First-principles data

Crystal & Symmetry & System & Theory & Remark & Result \\
\hline
tungsten aluminium boride & No. 63 & r2SCAN structure, axes c < a < b & r2SCAN + Boltzmann transport with a constant mean free path & this method missed its lab check; so anisotropic that a polycrystal's value can lie far from the mean & apparent carrier concentration from the magnitude of the mean Hall coefficient at 295 K 0.698 ×10²² cm⁻³; Hall-effect mobility at 295 K per nm of carrier mean free path 3.91 cm²/Vs \\
hexagonal Nb$_5$Ge$_3$ & - & r2SCAN structure & PBEsol + Boltzmann transport with a constant mean free path & the same calculation in r2SCAN missed its lab check; the mean Hall coefficient's sign depends on the scattering that is assumed & apparent carrier concentration from the magnitude of the mean Hall coefficient at 295 K 1.39 ×10²² cm⁻³; Hall-effect mobility at 295 K per nm of carrier mean free path 1.64 cm²/Vs \\
CaPtSi & P213 & r2SCAN structure & PBEsol + Boltzmann transport with a constant mean free path & the same calculation in r2SCAN missed its lab check & apparent carrier concentration from the magnitude of the mean Hall coefficient at 295 K 0.707 ×10²² cm⁻³; Hall-effect mobility at 295 K per nm of carrier mean free path 2.38 cm²/Vs \\
RhSi & P21/c & r2SCAN structure, axes a < b < c & r2SCAN + Boltzmann transport with a constant mean free path & this method missed its lab check; the bands' parts of the mean Hall coefficient nearly cancel, so unequal scattering could change even its sign & apparent carrier concentration from the magnitude of the mean Hall coefficient at 295 K 0.679 ×10²² cm⁻³; Hall-effect mobility at 295 K per nm of carrier mean free path 0.941 cm²/Vs \\
Rh2Ge & Pnma & r2SCAN structure, axes b < a < c & PBEsol + Boltzmann transport with a constant mean free path & the same calculation in r2SCAN missed its lab check & apparent carrier concentration from the magnitude of the mean Hall coefficient at 295 K 5.36 ×10²² cm⁻³; Hall-effect mobility at 295 K per nm of carrier mean free path 0.823 cm²/Vs \\
Rh$_2$Si & No. 62 & r2SCAN structure, axes b < a < c & PBEsol + Boltzmann transport with a constant mean free path & the same calculation in r2SCAN missed its lab check & apparent carrier concentration from the magnitude of the mean Hall coefficient at 295 K 3.52 ×10²² cm⁻³; Hall-effect mobility at 295 K per nm of carrier mean free path 1.30 cm²/Vs \\
Y$_4$Co$_3$Ga$_{16}$ & No. 123 & r2SCAN structure & r2SCAN + Boltzmann transport with a constant mean free path & this method missed its lab check; so anisotropic that a polycrystal's value can lie far from the mean & apparent carrier concentration from the magnitude of the mean Hall coefficient at 295 K 0.559 ×10²² cm⁻³; Hall-effect mobility at 295 K per nm of carrier mean free path 2.81 cm²/Vs \\
NaIrO$_3$ & No. 63 & r2SCAN structure, axes a < c < b & HSE06 + Boltzmann transport with a constant mean free path & the same calculation in r2SCAN missed its lab check; so anisotropic that a polycrystal's value can lie far from the mean; numerically unsure, as it hardly conducts in one direction & apparent carrier concentration from the magnitude of the mean Hall coefficient at 295 K 1.64 ×10²² cm⁻³ \\
lanthanum hexaboride & No. 221 & r2SCAN structure & r2SCAN + SOC + Boltzmann transport with a constant mean free path & the same calculation in r2SCAN missed its lab check & apparent carrier concentration from the magnitude of the mean Hall coefficient at 295 K 4.21 ×10²² cm⁻³; Hall-effect mobility at 295 K per nm of carrier mean free path 0.899 cm²/Vs \\
SrPdGe$_3$ & No. 107 & r2SCAN structure & LAK + Boltzmann transport with a constant mean free path & the same calculation in r2SCAN missed its lab check & apparent carrier concentration from the magnitude of the mean Hall coefficient at 295 K 18.8 ×10²² cm⁻³; Hall-effect mobility at 295 K per nm of carrier mean free path 0.217 cm²/Vs \\
B2 ScIr & No. 221 & r2SCAN structure & PBEsol + Boltzmann transport with a constant mean free path & the same calculation in r2SCAN missed its lab check & apparent carrier concentration from the magnitude of the mean Hall coefficient at 295 K 2.92 ×10²² cm⁻³; Hall-effect mobility at 295 K per nm of carrier mean free path 0.840 cm²/Vs \\
LuOs$_2$Si$_2$ & No. 139 & r2SCAN structure & r2SCAN + SOC + Boltzmann transport with a constant mean free path & the same calculation in r2SCAN missed its lab check & apparent carrier concentration from the magnitude of the mean Hall coefficient at 295 K 3.72 ×10²² cm⁻³; Hall-effect mobility at 295 K per nm of carrier mean free path 1.33 cm²/Vs \\
Zr$_3$Cu$_4$Si$_6$ & No. 139 & r2SCAN structure & r2SCAN + Boltzmann transport with a constant mean free path & this method missed its lab check; so anisotropic that a polycrystal's value can lie far from the mean & apparent carrier concentration from the magnitude of the mean Hall coefficient at 295 K 1.75 ×10²² cm⁻³; Hall-effect mobility at 295 K per nm of carrier mean free path 1.48 cm²/Vs \\
NaTl-type LiZn & - & r2SCAN structure & LAK + Boltzmann transport with a constant mean free path & the same calculation in r2SCAN missed its lab check & apparent carrier concentration from the magnitude of the mean Hall coefficient at 295 K 12.0 ×10²² cm⁻³; Hall-effect mobility at 295 K per nm of carrier mean free path 0.621 cm²/Vs \\
Lu$_4$PdGa$_{12}$ & No. 229 & r2SCAN structure & LAK + Boltzmann transport with a constant mean free path & the same calculation in r2SCAN missed its lab check & apparent carrier concentration from the magnitude of the mean Hall coefficient at 295 K 2.46 ×10²² cm⁻³; Hall-effect mobility at 295 K per nm of carrier mean free path 0.829 cm²/Vs \\
Mg$_2$Ru$_5$B$_4$ & No. 55 & r2SCAN structure, axes c < a < b & HSE06 + Boltzmann transport with a constant mean free path & the same calculation in r2SCAN missed its lab check; so anisotropic that a polycrystal's value can lie far from the mean & apparent carrier concentration from the magnitude of the mean Hall coefficient at 295 K 7.13 ×10²² cm⁻³; Hall-effect mobility at 295 K per nm of carrier mean free path 0.388 cm²/Vs \\
ScCu$_4$Sn & No. 216 & r2SCAN structure & LAK + Boltzmann transport with a constant mean free path & the same calculation in r2SCAN missed its lab check; the lattice has imaginary phonons at 295 K in one or more functionals & apparent carrier concentration from the magnitude of the mean Hall coefficient at 295 K 2.47 ×10²² cm⁻³; Hall-effect mobility at 295 K per nm of carrier mean free path 1.93 cm²/Vs \\
LaNiSn & Pnma & r2SCAN structure, axes b < c < a & r2SCAN + SOC + Boltzmann transport with a constant mean free path & the same calculation in r2SCAN missed its lab check & apparent carrier concentration from the magnitude of the mean Hall coefficient at 295 K 2.06 ×10²² cm⁻³; Hall-effect mobility at 295 K per nm of carrier mean free path 1.31 cm²/Vs \\
L12 ScIr$_3$ & No. 221 & r2SCAN structure & PBEsol + Boltzmann transport with a constant mean free path & the same calculation in r2SCAN missed its lab check & apparent carrier concentration from the magnitude of the mean Hall coefficient at 295 K 13.6 ×10²² cm⁻³; Hall-effect mobility at 295 K per nm of carrier mean free path 0.755 cm²/Vs \\
Ta3Ru5B2 & P4/mbm & r2SCAN structure & HSE06 + Boltzmann transport with a constant mean free path & the same calculation in r2SCAN missed its lab check; so anisotropic that a polycrystal's value can lie far from the mean & apparent carrier concentration from the magnitude of the mean Hall coefficient at 295 K 0.188 ×10²² cm⁻³ \\
YAuAl & Pnma & r2SCAN structure, axes b < a < c & r2SCAN + Boltzmann transport with a constant mean free path & this method missed its lab check; so anisotropic that a polycrystal's value can lie far from the mean & apparent carrier concentration from the magnitude of the mean Hall coefficient at 295 K 4.59 ×10²² cm⁻³; Hall-effect mobility at 295 K per nm of carrier mean free path 0.746 cm²/Vs \\
B2 CaTl & - & r2SCAN structure & LAK + Boltzmann transport with a constant mean free path & the same calculation in r2SCAN missed its lab check & apparent carrier concentration from the magnitude of the mean Hall coefficient at 295 K 12.7 ×10²² cm⁻³; Hall-effect mobility at 295 K per nm of carrier mean free path 0.421 cm²/Vs \\
Nb5Si3 & I4/mcm & r2SCAN structure & PBEsol + Boltzmann transport with a constant mean free path & the same calculation in r2SCAN missed its lab check & apparent carrier concentration from the magnitude of the mean Hall coefficient at 295 K 1.34 ×10²² cm⁻³; Hall-effect mobility at 295 K per nm of carrier mean free path 2.61 cm²/Vs \\
CoZn13 & C2/m & r2SCAN structure, axes c < b < a & r2SCAN + Boltzmann transport with a constant mean free path & this method missed its lab check; the bands' parts of the mean Hall coefficient nearly cancel, so unequal scattering could change even its sign & apparent carrier concentration from the magnitude of the mean Hall coefficient at 295 K 3.64 ×10²² cm⁻³; Hall-effect mobility at 295 K per nm of carrier mean free path 0.961 cm²/Vs \\